DFT results

According to DD-r2SCANH with spin-orbit coupling, lutetium hydride oxide (space group F4̄3m, cubic) has an excess of the least direct gap over the band gap by DD-r2SCANH of 0.55 eV.
According to DD-r2SCANH, alpha-AlF3 (space group R-3c) has an excess of the least direct gap over the band gap by DD-r2SCANH of 0.00 eV.
At the DD-r2SCANH level, ClN₃Na₂ (space group R3̄m, rhombohedral) shows an excess of the least direct gap over the band gap by DD-r2SCANH of 0.02 eV.
At the DD-r2SCANH with spin-orbit coupling level, Na2CdBr4 (space group Cmmm) shows an excess of the least direct gap over the band gap by DD-r2SCANH of 0.00 eV.
At the DD-r2SCANH with spin-orbit coupling level, Li2BaSn2Te4 (space group R-3m) shows an excess of the least direct gap over the band gap by DD-r2SCANH of 0.00 eV.
According to DD-r2SCANH with spin-orbit coupling, tetraarsenic pentasulfide (space group P2₁/m, monoclinic) has an excess of the least direct gap over the band gap by DD-r2SCANH of 0.28 eV.
According to DD-r2SCANH with spin-orbit coupling, ZrSn3O8 (space group P2) has an excess of the least direct gap over the band gap by DD-r2SCANH of 0.05 eV.
According to DD-r2SCANH with spin-orbit coupling, AsO₆SiY (space group P312, trigonal) has an excess of the least direct gap over the band gap by DD-r2SCANH of 0.15 eV.
At the DD-r2SCANH with spin-orbit coupling level, AlAs₂Ga₃Li₂Te₄ (space group Cm, monoclinic) shows an excess of the least direct gap over the band gap by DD-r2SCANH of 0.00 eV.
At the DD-r2SCANH level, B₂Be₂O₅ (space group P2₁, monoclinic) shows an excess of the least direct gap over the band gap by DD-r2SCANH of 0.36 eV.
According to DD-r2SCANH, CaCO3 (space group Cc) has an excess of the least direct gap over the band gap by DD-r2SCANH of 0.05 eV.
At the DD-r2SCANH with spin-orbit coupling level, CdAs2 (space group I4122) shows an excess of the least direct gap over the band gap by DD-r2SCANH of 0.53 eV.
According to DD-r2SCANH with spin-orbit coupling, KMoO₆V (space group R3m, rhombohedral) has an excess of the least direct gap over the band gap by DD-r2SCANH of 0.18 eV.
According to DD-r2SCANH with spin-orbit coupling, ReAlSi (space group I4mm) has an excess of the least direct gap over the band gap by DD-r2SCANH of 0.48 eV.
At the DD-r2SCANH with spin-orbit coupling level, F₂Mg₃O₁₀S₆Si₄W₃ (space group P1, triclinic) shows an excess of the least direct gap over the band gap by DD-r2SCANH of 0.31 eV.
According to DD-r2SCANH, 2H-aluminium nitride has an excess of the least direct gap over the band gap by DD-r2SCANH of 0.00 eV.